| Crystal | Case | Theory | Remark | Result |
|---|---|---|---|---|
| gas-phase reaction Hf(CH3O)3Cp + Si(NH2)4 → Hf(NHSi(NH2)3)(CH3O)2Cp + CH3OH | second reactant: a molecular model of an amino group; surface modeled: silicon nitride | ωB97X-D3(BJ) | the new group bends back onto the metal, which a surface may not allow | reaction entropy at 298 K and 1 bar -38.7 J/(mol K) |
| protolysis reaction Ti(CH₃)Cl₃(g) + (CH₃)₂NNH₂(g) → Ti(CH₃N(CH₃)NH)(CH₃)Cl₂(g) + HCl(g) | - | ωB97X-D3(BJ) | - | reaction entropy at 298 K and 1 bar -27.9 J/(mol K); zero-point contribution to the reaction enthalpy -13.2 kJ/mol |
| the gas-phase oxidative addition RhCl(PF3) + PH3 → RhH(PH2)Cl(PF3) | - | ωB97X-D3(BJ) | a species has a lower, rearranged form | reaction entropy at 298 K and 1 bar -154.5 J/(mol K); zero-point contribution to the reaction enthalpy 7.8 kJ/mol |
| protolysis reaction YCl₃(g) + (CH₃)₂NNH₂(g) → Y(CH₃N(CH₃)NH)Cl₂(g) + HCl(g) | - | ωB97X-D3(BJ) | - | reaction entropy at 298 K and 1 bar -24.3 J/(mol K); zero-point contribution to the reaction enthalpy -14.1 kJ/mol |
| insertion reaction IrCl₃ + SiF₂ → Ir(SiClF₂)Cl₂ in the gas phase | - | ωB97X-D3(BJ) | - | reaction entropy at 298 K and 1 bar -165.6 J/(mol K); zero-point contribution to the reaction enthalpy 8.5 kJ/mol |